According to harmonic transition-state theory on rev-vdW-DF2, the reaction Al(acac)(CH3)* → Al(acac)* + CH3* on Co(0001) (acac: acetylacetonate) (remark: this method missed its lab check on barriers) has a log10(kf/s⁻¹) at 200 °C of 2.3, a log10(kf/s⁻¹) at 300 °C of 4.1, a log10(kf/s⁻¹) at 400 °C of 5.3 and a 300 °C reverse rate constant per site at unit coverages, log10(k/s⁻¹) of 3.3. At the B2GP-PLYP-D3(BJ)//ωB97X-D3(BJ) level, the gas-phase dissociative ionization e⁻ + IrCp(OH2) → Ir(OH2) + Cp⁺ + 2 e⁻ (remark: not checked against measurements; includes a large, rough spin-orbit shift; a ground state's spin is unsure) shows a thermochemical threshold Eth(0 K) of 11.83 eV. At the r2SCAN on r2SCAN+rVV10 geometries level, a substrate-free Hf₀.₅Zr₀.₅O₂ film with a thickness of 6 cation layers, cut parallel to the (001) plane of the polar Pca21 crystal (polar axis c, Hf and Zr in alternate planes, 1×2 cell, with 2 × (OH⁻ added on the positive face and H⁺ added on the negative face), doped with 2 N for O and 1 O vacancy per 53 Å² cell, dopants in the outermost cation layer at the polarization's negative face) (remark: not checked against measurements; includes a lasting rearrangement of the host; sensitive to the arrangement of H) shows a vacuum-level step change ΔΔE_vac (doped minus undoped, positive minus negative side of the polarisation) of -1.05 eV. According to harmonic transition-state theory on optB88-vdW//rev-vdW-DF2, *SiFI₂ → *SiFI + *I on Mo₃Si(110) (Si-terminated) (remark: the same calculation in rev-vdW-DF2 missed its lab check on barriers) has a log10(kf/s⁻¹) at 200 °C of 10.3, a log10(kf/s⁻¹) at 300 °C of 10.7, a log10(kf/s⁻¹) at 400 °C of 11.0 and a 300 °C reverse rate constant per site at unit coverages, log10(k/s⁻¹) of 11.9. According to optB88-vdW//rev-vdW-DF2, the reaction CH2CHO* + O* → CH2CO* + OH* on Ir(111) (remark: the same calculation in rev-vdW-DF2 missed its lab check; a lower path, on which other bonds change too, may exist) has an activation barrier with respect to the separately adsorbed reactants of 1.41 eV. At the r2SCAN (VASP) level, Te on Ag's site at the intrinsic stacking fault on (111) in Ag (Fm-3m) shows a net atomic charge of Te from Bader analysis, site nearest the fault plane of -0.2 e, a closest tellurium–silver contact at the position nearest the plane of the fault of 2.974 Å, an off-site shift Δr(Te) at the site closest to the fault of 0.01 Å, a Q_Bader(Te), far from the fault of -0.2 e, a d_min(Te–Ag) far from the fault of 2.972 Å and an off-center displacement of Te far from the fault of 0.00 Å. According to r²SCAN, an O atom (bonded to 2 In, 1 Ga and 1 Zn; 3.30 Å from the defect) at interstitial H (charge +1; as a hydroxyl; nearest metals Zn at 2.5 Å, In at 2.7 Å, Zn at 2.7 Å, In at 2.8 Å and Zn at 2.8 Å) in amorphous In-Ga-Zn oxide (In:Ga:Zn = 3:1:1) (remark: such values missed their lab check; a learned potential made the glass) has a ¹⁷O quadrupole coupling constant (C_Q) of -1.55 MHz and a η (EFG) of 0.09. According to ωB97M-V//ωB97X-D3(BJ), the gas-phase dissociative electron attachment e⁻ + RhCp(thf) → RhCp⁻ + THF (thf: tetrahydrofuran) (remark: not checked against measurements) has a thermochemical threshold Eth(0 K) of 0.25 eV. At the r2SCAN on HSE06 geometries level, Mg on Ga's site in β-Ga2O3 (C2/m) (charge 0, spin 1/2, on the Ga site with 6 O at a mean 2.00 Å, about C1 symmetry, nucleus: Mg with 6 O at 1.98 to 2.15 Å, part of the defect, 2.15 Å from the atom with the most spin) (remark: the isotropic part lacks core polarization) shows an A_iso(²⁵Mg) of 1.95 MHz and a magnesium-25 anisotropic HFCC b defined by A∥ = a_iso + 2b of -0.19 MHz. According to r²SCAN, a Zn atom (bonded to 4 O; 3.59 Å from the defect) at an O vacancy holding one H (charge -1; as H on metal; the missing O was bonded to 2 In and 1 Zn; nearest metals In at 2.1 Å, In at 2.1 Å, Zn at 2.2 Å, Zn at 2.7 Å and Zn at 3.6 Å) in amorphous InGaZnO4 of low density (4.75 g/cm³) (remark: such values missed their lab check; a learned potential made the glass; metals trap two of the electrons, and in HSE06 such forms are almost never as stable as charge +1) has a ⁶⁷Zn NQCC (C_Q) of 11.5 MHz and a η (EFG) of 0.53. At the r2SCAN+rVV10 level, the reaction Si-O + HBr → Si-Br + H-O of one molecule with one Si-O bond in SiO₂ glass (in the final state of the reaction at Si in 4-fold O coordination, cleaving a typical 1.61 Å bond to O that linked 2 Si at an angle of 158°) (remark: a learned potential made the glass) shows an atoms-in-molecules (AIM) charge on the Si undergoing attack of 3.14 e, an atoms-in-molecules (AIM) net charge of the leaving oxygen of -1.46 e, a net Bader charge on the reacting molecule's Br of -0.68 e and an AIM charge on the hydrogen atom being transferred of 0.64 e. According to ωB97M-V/SMD//B3LYP-D4 with no outer waters, the [Ce(C₂H₃O₂)(H₂O)₇]2+ cation in aqueous media (tricapped trigonal prismatic, doublet, ligand bound by 2 carboxyl O; ligand, in any protonation state: acetate) has a lowest Wiberg bond index (WBI) among the Ce–carboxyl O bonds of 0.32, a Ce–O(ligand carboxyl) Wiberg bond order (max.) of 0.35, a smallest Wiberg bond order among the Ce–OH2 bonds of 0.27 and a Ce–H₂O Wiberg bond order (highest value) of 0.29. According to ωB97M-V//ωB97X-D3(BJ), F⁻ production by DEA to gas-phase SiHFClI with SiHClI as the neutral fragment (remark: not checked against measurements) has a thermochemical threshold Eth(0 K) of 3.16 eV. According to HSE06, wurtzite-type Al₀.₇₅Sc₀.₂₅N with magnesium substituted on 4.17% and zirconium on 4.17% of the cation sites (fully relaxed, single Al₃₂Sc₁₂Zr₂Mg₂N₄₈ SQS) has a vL along c at constant D of 8.89 km/s. At the r2SCAN+rVV10//rev-vdW-DF2 level, NH₂* on Rh(111) at an EtCp precoverage of 1.9 nm⁻² (surface cell area 1.57 nm²) (remark: the same calculation in rev-vdW-DF2 missed its lab check on clean surfaces; the slab's lower magnetic state isn't used; the clean surface's cell may differ in width) shows a ΔΔE_ads vs. clean surface (positive = weaker binding) of 0.27 eV. At the transition-state theory on HSE06-D3(BJ)//r2SCAN+rVV10 level, the etch step (*Ge)SiCl3 + Cl(g) → *Ge• + SiCl4(g) (Cl• breaking the last Si-Ge back bond, from the Si side; once the site has reacted with 2 Cl2; Ge in place of three of the site's Si neighbours) on mono-Cl-terminated Si(100)-(2×1) (one Cl bonded to each dimer atom) (1.18 nm² surface cell) (remark: this method missed its lab check on barriers; a lower path may exist; includes the strain of a crowded layer; semilocal DFT tends to lower or remove radicals' barriers) shows a log10 of the rate constant (s⁻¹) from the adsorbed state at 25 °C of 1.7, a log10 of the rate constant (s⁻¹) from the adsorbed state at 250 °C of 6.5 and a log10 of the rate constant (s⁻¹) from the adsorbed state at 600 °C of 9.0.